formula & symmetry & system & theory & remark & result & experimental value \\
\hline
SrYAgSeTe2 & Cmcm, no. 63 & - & HSE06 & - & volume 28.9 Å³ per atom & - \\
mercury sulfide & P42/mnm, no. 136 & - & HISS & - & computed band gap 0.96 eV & HgS (P3121): band gap = 2.1 eV (red form) \\
zinc-blende beryllium sulfide & F-43m, no. 216 & +2% biaxial strain in the (111) plane, other dimensions held & LDA & - & computed band gap 2.93 eV & unstrained BeS (F-43m): band gap = 5.5 eV \\
Li4OI2 & I4/mmm, no. 139 & - & LDA & - & elastic constant C13 18.17 GPa; elastic constant C33 27.48 GPa; elastic constant C44 19.45 GPa; Poisson's ratio (Hill average) 0.217; longitudinal speed of sound in a polycrystal 3.635 km/s; transverse speed of sound in a polycrystal 2.185 km/s & - \\
Ga2NP & R3m, no. 160 & -3% biaxial strain in the (0001) plane & r2SCAN & - & strain normal to the (0001) plane 1.474 % & - \\
η-AuSn4 & Ccce & +1.6% uniaxial strain along [001] & PET-OMat-S (machine-learned potential) & without LO-TO splitting & top optical phonon 128 cm⁻¹ & - \\
CaGe3S4 & Pm, no. 6 & +1.2% biaxial strain in the (010) plane & r2SCAN+rVV10 & doubtful: this method may have relaxed the cell to another structure than the given one & volume 21.1 Å³ per atom & - \\
MgInAl & Imma, no. 74 & - & AM05 & doubtful & density of states within about 0.2 eV of the Fermi level 0.402 states/eV per atom & - \\
In3Ga2As2P3 & R3m, no. 160 & - & PBEsol & - & elastic constant C44 30.08 GPa; Poisson's ratio (Hill average) 0.281; Vickers hardness (empirical estimate) 5.082 GPa; longitudinal speed of sound in a polycrystal 4.719 km/s; transverse speed of sound in a polycrystal 2.604 km/s; elastic Debye temperature 298.2 K & - \\
Ag5AuCu2 & I4/mmm, no. 139 & - & rev-vdW-DF2 & doubtful: it includes the strain energy of another functional's geometry & energy of formation 0.03 eV per atom & - \\
KNaSe6At2 & R3 & - & PET-MAD-S 1.6 (machine-learned potential) & - & volume 40.0 Å³ per atom & - \\
NiAl4Sn & P4/mmm, no. 123 & - & PET-OMat-S (machine-learned potential) & - & bulk modulus 71 GPa & - \\
Y4In3GaSe2 & Pm & +0.8% uniaxial strain along [010] & HSE06 & - & volume 25.0 Å³ per atom & - \\
Ti3NbZn2 & P4/mmm & - & PBEsol & - & bulk modulus 125 GPa & - \\
Mg2TaN3 & Cmc21, no. 36 & - & r2SCAN & - & shear modulus (Hill average) 57.67 GPa; Young's modulus (Hill average) 151.0 GPa; Poisson's ratio (Hill average) 0.310; longitudinal speed of sound in a polycrystal 6.052 km/s; transverse speed of sound in a polycrystal 3.178 km/s & - \\
MoPt2Ag & P4/mmm, no. 123 & - & PBEsol & - & density of states within about 0.2 eV of the Fermi level 0.540 states/eV per atom; mean Fermi velocity 5.274 10⁵ m/s; shear modulus (Hill average) 95.90 GPa; Young's modulus (Hill average) 251.7 GPa; elastic constant C11 408.2 GPa; elastic constant C12 105.9 GPa & - \\